DFT results

NbPd2Cu (P4/mmm); DFT (PBEsol); volume: 14.5 Å³ per atom
tetragonal LaPdGeO (#129); DFT (PBEsol); minimum optical phonon frequency ω_min at the Γ point (imaginary modes negative): -103.2 cm⁻¹
orthorhombic Zr₄SnGe (#74); PET-OMat-S (machine-learned potential); enthalpy of formation: -0.54 eV/atom
tetragonal Ni₂CuAuSn₈ (#139); LDA (VWN); average DOS within approximately ±0.4 eV of the Fermi level: 0.446 states/eV per atom